DFT results

OV⁰ in 3C-SiC with back C+C+C | VASP (PBE, k-mesh) | ZPL energy 0.8064 eV | Huang–Rhys S factor 15.40 | inverse radiative decay rate 809 ns